* Ru(0001) (clean surface), surface Ru atom (bonded to 9 Ru, and to S of the adsorbate; level with the adsorbate-free surface's top heavy atom; one of 2 alike) beside reacted BuSH (split into C4H9S (on Ru) and H (on Ru)), coverage 0.99 per nm²: r2SCAN ΔSCF on r2SCAN+rVV10 geometries (remark: its lab check passed, but had no case like this; other products may be lower) BE(Ru 3d5/2) relative to the Fermi edge with single-line experimental calibration 279.71 eV, EB(Ru 3d5/2) − EB(substrate Ru 3d5/2) -0.28 eV, initial-state term of ΔEB(Ru 3d5/2) relative to the substrate line -0.25 eV, Ru 3d5/2 XPS shift due to final-state effects, measured from the substrate's own peak -0.03 eV